DFT results

PET-MAD-S 1.6 (machine-learned potential) gives cubic LaAlO3 (#221) ((001) plane strained biaxially by -2%) a lowest optical phonon at the zone centre (negative if imaginary) of 159.4 cm⁻¹.

PET-OMat-S (machine-learned potential) predicts that PbSi4Ge5 (#160) has a lowest optical phonon at the zone centre (negative if imaginary) of 30.48 cm⁻¹.

PET-OMAD-S+D3(BJ) (machine-learned potential) predicts that a two-dimensional crystal of Bi2Te3 has a lowest optical phonon at the zone centre (negative if imaginary) of 38.96 cm⁻¹.

non-SCC DFTB (tight binding) predicts that B1 SiC (biaxially strained by +3% in the (001) plane, cell otherwise fixed) has a lowest optical phonon at the zone centre (negative if imaginary) of 505.7 cm⁻¹.

PET-OMat-S (machine-learned potential) gives GeSc2Se2Te2 (#119) a lowest optical phonon at the zone centre (negative if imaginary) of -88.24 cm⁻¹.

DFT-PBEsol predicts that Mg4TiSnO8 (#216) (at the lattice parameters of Mg4SnSiO8) has a lowest optical phonon at the zone centre (negative if imaginary) of 166.1 cm⁻¹, a mean electronic relative permittivity of 3.720, a long-wavelength refractive index (mean over directions) of 1.929 and a birefringence (extraordinary less ordinary index) of 0.000.

SevenNet-0 (machine-learned potential) predicts that HfSi3C4 (P3m1) has a lowest optical phonon at the zone centre (negative if imaginary) of 80.95 cm⁻¹.

rVV10 gives WMoTe4 (P-6m2) a lowest optical phonon at the zone centre (negative if imaginary) of 21.99 cm⁻¹.

DFT-PBEsol gives Al3As2Sb (#44) (biaxially strained by +2% in the (001) plane, cell otherwise fixed) a lowest optical phonon at the zone centre (negative if imaginary) of 75.65 cm⁻¹.

Tersoff (force field) predicts that SiGe (#156) (uniaxially strained by +3.6% along [11-20], zero transverse strain) has a lowest optical phonon at the zone centre (negative if imaginary) of 76.34 cm⁻¹.

MACE-MPA-0 (machine-learned potential) gives CuAl2B6 (#166) a lowest optical phonon at the zone centre (negative if imaginary) of 57.04 cm⁻¹.

MACE-MPA-0 (machine-learned potential) predicts that ZrTi3Se8 (Cmmm) has a lowest optical phonon at the zone centre (negative if imaginary) of 31.33 cm⁻¹.